Calculated properties

With HSE06, we obtain for Nb_Ga in β-Ga₂O₃ [#12] (on the 4i site with 6 O neighbours at a mean 2.00 Å) (remark: a lower state may be missing) a zero-phonon line for hole capture in charge state +1 of 3.03 eV, a relaxation energy for hole capture in charge state +1 of 1.04 eV, a mean phonon energy ħω for hole capture at q = +1 of 75 meV, a S (Huang–Rhys, lower bound) for h⁺ capture at q = +1 of 13.8, a classical barrier for nonradiative hole capture in charge state +1 of 0.95 eV and a luminescence peak if a centre of charge +1 captures a hole radiatively of 1.99 eV.
Calculations on the Hf_Si–Oᵢ center in quartz (SiO₂) [#154] (charge 0, atom: O with 1 O at 1.54 Å, 1 Hf at 2.05 Å and 1 Si at 2.08 Å, part of the defect) with PBEsol ΔSCF on r2SCAN geometries (remark: such values missed their lab check; less sure, as charge may have moved towards the hole) yield an O 1s binding energy shift with respect to the pristine bulk of 0.44 eV.
Calculations on the reaction NH* + O* → OH* + N* on Ru/Si-terminated CsCl-type RuSi(110) with r2SCAN+rVV10//rev-vdW-DF2 (remark: the same calculation in rev-vdW-DF2 missed its lab check) yield an energy barrier measured from the isolated adsorbed reactants of 1.45 eV.
Calculations on the surface step SiI(ads) → I(ads) + Si(ads) on TaSi₂(10-12) with Si termination with harmonic transition-state theory on rev-vdW-DF2 (remark: this method missed its lab check on barriers; the saddle is mainly another motion than the bond's breaking) yield a log10 k_fwd (s⁻¹) at 200 °C of 7.6, a log10 k_fwd (s⁻¹) at 300 °C of 8.4 and a log10 k_fwd (s⁻¹) at 400 °C of 9.0.